Simulation summary

According to hybrid DFT (HSE06), a near-interface oxygen interstitial in a-Al2O3/bixbyite-In2O3(001) (2.7 Å deep in amorphous Al2O3 measured from interface 2, +2 state with 1 Al, 1 In and 1 O neighbours, -2 state with 2 Al and 2 In neighbours) (remark: one site in one model; a metastable level; its depth differs with its charge; this method missed its lab check; includes rebonding) has a vertical level above valence band of bixbyite In2O3 (charge +1 to 0) of 3.36 eV, a Franck-Condon relaxation energy in charge state 0 after the vertical transition from +1 of 2.36 eV and a mass-weighted displacement ΔQ between charge states +1 and 0 of 14.6 amu^½ Å.